In2RbCsI8 (space group R-3)
functional: r²SCAN+rVV10
quadrupole coupling size (Rb): 0.210 MHz
highest NQR line (Rb): 0.105 MHz
field gradient Vzz (In): -1.37 ×10²¹ V/m²
field gradient's asymmetry (In): 0.00
quadrupole coupling size (In): 25.6 MHz
highest NQR line (In): 4.27 MHz

Sn2ZnAuBa2 (space group P-6m2)
functional: DFT-r2SCAN
quadrupole coupling size (Zn): 25.8 MHz
highest NQR line (Zn): 7.73 MHz

RbCeMgTe3 (space group Cmcm)
functional: r²SCAN+rVV10
quadrupole coupling size (Mg): 4.60 MHz
highest NQR line (Mg): 1.38 MHz

Cr3VTa2 (space group R-3m)
functional: DFT-r2SCAN
quadrupole coupling size (V): 0.790 MHz
highest NQR line (V): 0.169 MHz
field gradient Vzz (Cr): 1.05 ×10²¹ V/m²
field gradient's asymmetry (Cr): 0.96
quadrupole coupling size (Cr): 3.83 MHz
highest NQR line (Cr): 2.19 MHz